1. amorphous InGaZnO4 (a-InGaZnO4), In atom (bonded to 6 O; 3.72 Å from the defect) at an O vacancy holding one H (charge +1; as H on metal; the missing O was bonded to 1 In, 1 Ga and 1 Zn; nearest metals Ga at 2.0 Å, Zn at 2.0 Å, In at 2.5 Å, Zn at 3.2 Å and In at 3.4 Å): DFT-r2SCAN (remark: not checked against measurements; a learned potential made the glass; without the cell's charged background, about 0.2 eV higher per unit of positive charge; with the core hole its sign may differ) initial-state In 1s binding-energy shift (relative to its element's mean in the defect-free film) -0.30 eV, initial-state In 1s binding-energy shift (relative to the same atom without the defect) -0.04 eV